First-principles data

Formula & Symmetry & System & Theory & Remark & Result \\
\hline
interstitial-type H defect near the boundary of non-crystalline HfO2 on non-crystalline In2O3 & - & 0.5 Å into the amorphous HfO2 from interface 2, bonded to 1 O at charge +1, bonded to 2 In at charge -1 & DFT (r2SCAN) & one site in one model; its depth differs with its charge; the same calculation in HSE06 missed its lab check & defect effective U parameter centered on charge state 0 -3.71 eV \\
CH2-bridged OSG (SiCOH) with CH2 at 25% of the bridging sites (modeled as Si32C16O48H32) & - & reaction Si-O + HCl → Si-Cl + H-O of one molecule with one Si-O bond, at one 1.63 Å bond picked for a low transition state, with the attacked Si bonded to 2 O and 2 C, and the leaving O to 2 Si at an angle of 134° to the bond & PBE0-D3(BJ) on r²SCAN+rVV10 geometries & the glass is a bond-switching model & theoretical zone-centre energy gap of the cell prior to the molecule's arrival 7.13 eV; theoretical zone-center band gap of the supercell with the intact molecule next to the reaction site 7.21 eV \\
gas-phase oxidative-addition pathway from CuI + HCl to CuHClI & - & - & ωB97X-D3(BJ) & a species has a lower, rearranged form; the path may end in a higher isomer of the product; a species is a high-lying triplet, not what would really form & Hirshfeld charge on Cu in the product 0.41 e \\
first transition state in the aqueous cleavage of the Si-O bond of Si((CH2)3NH2)(OH)2-OSiH3 (a cluster model of a low-k film or a silane's monolayer) by water & - & 3 further explicit waters, in pure water, associative path; at this point: Si-O forms & B3LYP-D4/C-PCM & - & Si-O bond distance (bond to the leaving group) 1.698 Å; imaginary frequency magnitude 108 cm^-1; length of the forming Si–O bond 2.235 Å; angle between the forming bond and the leaving-group bond 174 deg \\
[Hf(C3H6NO2)(OH)3(H2O)] in aqueous solution & - & distorted octahedral, singlet, ligand bound by 1 amine N and 1 carboxyl O; ligand, in any protonation state: L-alaninate & ωB97M-V/SMD//B3LYP-D4 with no outer waters & - & Hf–ligand Wiberg bond order (carboxyl O donor) 0.48; Wiberg bond index (WBI) for Hf–N(amine) 0.32; lowest Hf–OH Wiberg bond index 0.83; maximum hafnium–hydroxide bond order (Wiberg) 0.87; Wiberg index of the hafnium–water bond 0.28 \\
4H-carborundum & P63mc & substitutional tantalum impurity at the silicon site (Ta_{Si}), in its lowest form at each charge & hybrid DFT (HSE06) & not checked against measurements & relaxation volume in charge state -1 with the Fermi level at the valence band maximum 9.2 Å³; relaxation volume for q = -1, E_F at the CBM 8.8 Å³; change in formation energy per unit tensile biaxial strain in the (001) plane for charge state -1 with the Fermi level at the valence band maximum -301 meV/%; formation energy change per unit tensile strain under [100] uniaxial stress, q = -1, E_F at the valence band maximum -119 meV/% \\
dissociation of H from adsorbed BH2OC(CF3)(CHC(CF3)(O)), leaving BHOC(CF3)(CHC(CF3)(O))* with H* also adsorbed, at Rh(211) & - & - & rev-vdW-DF2 & - & transition-state B–H bond length for the bond being broken 1.75 Å; magnitude of the imaginary vibrational wavenumber at the saddle point, slab kept rigid 248 cm^-1; net Bader charge of the adsorbate at the transition state -0.53 e; ZPE difference between transition state and initial state -0.02 eV \\
Si(100)-(2×1), with one H on each dimer atom & - & band of the antisymmetric C-H stretch of CH3 bonded to Si (6 modes per cell) at the reacting site after the step Si-H* + SiMe3Cl → Si-SiMe3* + HCl, 1.2 nm² cell & DFT (PBEsol) & not checked against measurements; the product may have lower forms & per-cell infrared absorption intensity for light polarized normal to the surface 8.9 km/mol \\
(101)-oriented α-cristobalite SiO2 with a single-silanol surface concentration of 4.9 × 10¹⁴ cm⁻² & - & O atom (in CH3O3S; bonded to S) of the adsorbed product of the step OH* + MeSO3H → O3SMe* + H2O, coverage 0.61 per nm² & r²SCAN ΔSCF on r²SCAN+rVV10 geometries & not checked against measurements; the product may have lower forms & O 1s binding energy shift relative to O bonded to S in gas-phase methanesulfonic acid -0.18 eV; initial-state part of the O 1s shift (relative to O bonded to S in gaseous MeSO3H) 0.61 eV; final-state (screening) part of the O 1s shift (relative to O bonded to S in gaseous MeSO3H) -0.79 eV \\
amorphous In-Ga-Zn oxide (In:Ga:Zn = 4:2:3) & - & O atom (bonded to 3 In and 1 Ga; 2.82 Å from the defect) at an O vacancy holding two H (charge 0; as two H on metals; the missing O was bonded to 3 In and 1 Zn; nearest metals Zn at 2.1 Å, In at 2.2 Å, In at 2.3 Å, In at 2.5 Å and Zn at 3.1 Å) & LAK on r²SCAN geometries & such values missed their lab check; a learned potential made the glass & nuclear quadrupole coupling constant C_Q of ¹⁷O -1.61 MHz \\
corundum (aluminum(III) oxide) & - & germanium–chlorine defect pair (Ge_{Al}–Cl_{O}), charge 0, atom: Cl with 3 Al at 2.13 to 2.24 Å, 1 Ge at 2.46 Å and 5 O at 2.70 to 2.74 Å, part of the defect & PBEsol ΔSCF on r²SCAN geometries & such values missed their lab check, which had only other elements & Cl 2p binding energy minus that of chlorine substituting for oxygen in charge state +1 -0.98 eV \\
O vacancy with added H near the interface of orthorhombic Hf0.5Zr0.5O2(100) on amorphous SiO2 & - & 0.3 Å into the orthorhombic Hf0.5Zr0.5O2 from interface 1 & hybrid DFT (HSE06) & one site in one model; shallow levels aren't counted; the passivant doesn't stay bonded at the defect; includes a wider rearrangement of the stack; its depth differs with its charge & preferred charge state with E_F at the top of the valence band of orthorhombic Hf0.5Zr0.5O2 3 e; lowest-energy charge state with the Fermi level at the conduction-band minimum of orthorhombic Hf0.5Zr0.5O2 -1 e \\
clean MgO(100) & - & reaction Mg* + Al(C2H5)3(g) → [1 Al in Mg's place, with 1 C2H5 adsorbed]* + Mg(C2H5)2(g) at a top Mg atom (originally bonded to 5 O), 1.41 nm² cell & RPBE//r²SCAN+rVV10 & not checked against measurements & conversion reaction energy 1.32 eV \\
missing O atom with 2 F atoms added, near the boundary of amorphous Al2O3 on amorphous InGaZnO4 & - & 0.7 Å into the amorphous InGaZnO4 from interface 2 & DFT (r2SCAN) & one site in one model; a lower structure may be missing; not checked against measurements & ΔE of the passivation reaction with F2 molecules as reference, E_F = midgap of a-InGaZnO4 (ΔE < 0 exothermic) -6.73 eV; passivation reaction energy (negative if exothermic) from 2 HF, releasing H2, Fermi level at mid-gap of amorphous InGaZnO4 -1.10 eV \\
gaseous CHI & - & name: iodomethylene & B2GP-PLYP-D3(BJ)//ωB97X-D3(BJ) & a ground state's spin is unsure & IE_v 8.92 eV; adiabatic ionization potential 8.46 eV \\
In dangling bond (backed by two As and one O) with added H near the interface of HfO2 on In-terminated InAs(001) & - & 0.2 Å into the InAs from interface 1, the upper cation-terminated (001) face of InAs against HfO2 & hybrid DFT (HSE06) & one site in one model; a lower structure may be missing; not checked against measurements & binding energy of H relative to a free H atom (positive if bound), charge state 0 before and after binding 2.58 eV; binding energy of H in the p-type limit (E_F at the InAs VBM, free-atom reference, positive if bound) 1.57 eV; binding energy with respect to free atomic hydrogen for a mid-gap Fermi level in InAs (positive means favourable) 1.70 eV; binding energy with respect to free atomic hydrogen for a Fermi level at the InAs conduction-band edge (positive means favourable) 1.82 eV \\